First-principles data

[r2SCAN+rVV10] Ti2Co3Sn2 (R3m), Fe substituting for Co (site 2 of 3), 1 in 12 (remark: doubtful: the run may have ended in a false, metastable or unconverged electronic or spin state): substitution energy = 0.81 eV
[PET-OMAD-S (machine-learned potential)] AuPdSc2 (P4/mmm), hafnium-on-scandium substitution, 1 of 16 replaced: substitution energy = 0.62 eV
[MACE-MPA-0 (machine-learned potential)] LaAuGa2Al4 (P4/mmm), Hg substituting for Ga, 1 in 8: substitution energy = 0.44 eV
[rVV10] MgI2 (P3m1), sulfur-on-iodine substitution (site 3 of 6), 1 of 24 replaced: substitution energy = 1.62 eV
[DFT-HSE06] MoNbCN (P-6m2), titanium-on-molybdenum substitution, 1 of 8 replaced: substitution energy = -1.65 eV
[DFT-PBEsol] MoCuO4-III, cobalt-on-molybdenum substitution, 1 of 4 replaced (remark: not the ground state; doubtful): substitution energy = 5.91 eV
[DFT-PBEsol] ZnCd3S2Te2 (Pm), arsenic-on-sulfur substitution (next to 4 Cd), 1 of 8 replaced: substitution energy = 1.99 eV
[DFT (LDA)] SrH2O2 (Pnma), potassium-on-strontium substitution, 1 of 8 replaced (remark: doubtful: it includes the strain energy of another functional's geometry): substitution energy = 5.21 eV
[DFT-r2SCAN] 2H-ScCuO2 (P63/mmc), Ge substituting for O, 1 in 16: substitution energy = 7.42 eV
[r2SCAN+SOC] Hf3Si2 (P4/mbm), palladium-on-silicon substitution, 1 of 12 replaced (remark: doubtful: it includes the strain energy of another functional's geometry): substitution energy = 1.30 eV
[DFT-HSE06] Co2CuTe4 (I41/amd), bromine-on-tellurium substitution, 1 of 16 replaced: substitution energy = -0.04 eV
[DFT-PBEsol] NbTa2Hf3C6 (P-1), phosphorus-on-carbon substitution (next to 3 Hf, 2 Nb and 1 Ta), 1 of 12 replaced: substitution energy = 1.25 eV
[DFT-r2SCAN] AuMn2S4 (Fd-3m), silver-on-gold substitution, 1 of 4 replaced (remark: doubtful: it includes the strain energy of another functional's geometry): substitution energy = -0.41 eV
[r2SCAN+D3(BJ)-ATM] T′-phase CuLa2O4, bromine-on-oxygen substitution (6-fold site), 1 of 20 replaced: substitution energy = 2.26 eV
[r2SCAN+rVV10] YB6 (Pm-3m), tungsten-on-yttrium substitution, 1 of 4 replaced: substitution energy = 6.26 eV
[DFT-r2SCAN] RhYSb (F-43m), lutetium-on-yttrium substitution, 1 of 8 replaced: substitution energy = 0.09 eV
[DFT-PBEsol] MoTa2Si2 (P4/mbm), aluminum-on-silicon substitution, 1 of 12 replaced: substitution energy = 1.02 eV
[PET-MAD-S 1.6 (machine-learned potential)] Sc8GeAs5 (I-4), lutetium-on-scandium substitution (site 2 of 2), 1 of 16 replaced: substitution energy = 0.07 eV
[r2SCAN+SOC] Y4SnPTe2 (P2/m), Se substituting for Te (site 1 of 2), 1 in 8 (remark: doubtful: it includes the strain energy of another functional's geometry): substitution energy = -0.54 eV
[r2SCAN+SOC] HgCu2SiSTe3 (Cm), gallium-on-mercury substitution, 1 of 4 replaced (remark: doubtful: it includes the strain energy of another functional's geometry): substitution energy = 0.25 eV
[OFR2] CuAu4Sr2Si3 (P-4m2), silver-on-gold substitution (site 2 of 3), 1 of 12 replaced (remark: doubtful: it includes the strain energy of another functional's geometry): substitution energy = 0.46 eV
[r2SCAN+SOC] Co8NbTi3 (Cm), zirconium-on-titanium substitution (next to 12 Co and 4 Ti), 1 of 9 replaced (remark: doubtful: it includes the strain energy of another functional's geometry): substitution energy = 0.02 eV
[DFT-PBEsol] Al4CO4 (Cmc21), germanium-on-carbon substitution, 1 of 6 replaced: substitution energy = 2.51 eV
[PBEsol+D3] chalcopyrite ZnSiP2 (I-42d), chlorine-on-phosphorus substitution, 1 of 16 replaced (remark: doubtful: it includes the strain energy of another functional's geometry): substitution energy = 1.23 eV
[DFT-HSE06] Ga2AsSb (P1), tellurium-on-arsenic substitution (site 2 of 2), 1 of 8 replaced (remark: doubtful): substitution energy = 0.96 eV
[DFT-r2SCAN] Mn3Fe6Pt2Pd (Pmm2), Au substituting for Pt (next to 6 Fe, 6 Mn, 1 Pd and 1 Pt), 1 in 4 (remark: doubtful: the cells may differ in a second way, such as a distortion that only some of them made, so their differences needn't come from the stated change): substitution energy = 0.78 eV
[BEEF-vdW] PtCu4Ca2Ge3 (C222), arsenic-on-germanium substitution (4-fold site), 1 of 9 replaced: substitution energy = -0.12 eV
[DFT-HSE06] CaAl2O4 (P21/m), Zr substituting for Ca, 1 in 4: substitution energy = 3.20 eV
[DFT-r2SCAN] Zn3CdSe3Te (R3m), silver-on-cadmium substitution, 1 of 4 replaced: substitution energy = 1.73 eV
[DFT-r2SCAN] InSe (Pmmn), tin-on-indium substitution (6-fold site), 1 of 12 replaced: substitution energy = 0.38 eV
[SevenNet-l3i5 (machine-learned potential)] InPd3 (Pm-3m), rhodium-on-palladium substitution, 1 of 24 replaced: substitution energy = 0.55 eV
[DFT-r2SCAN] InAgZr2 (I4/mmm), magnesium-on-indium substitution, 1 of 8 replaced: substitution energy = 1.08 eV